Computed values

Compound	Symmetry	Functional	Calculated band gap [eV]
K2SiP2	Ibam	DFT-HSE06	1.99